Simulation summary

compound & case & theory & remark & d$_{min}$(Ni–Si) [angstrom] & longest Ni-Si bond distance [angstrom] & bond length between surface Ni and adsorbate C [angstrom] \\
\hline
clean NiSi(010) (Pnma setting, b the shortest axis) & surface Ni atom (bonded to 4 Si, and to C of the adsorbate; 0.2 Å above the adsorbate-free surface's top heavy atom) beside intact adsorbed Cr(CO)6, coverage 0.89 per nm² & r²SCAN+rVV10 & the thin slab distorts; the surface is metastable, as it has a lower form; at best metastable, as a reacted form is lower & 2.31 & 2.33 & 2.04 \\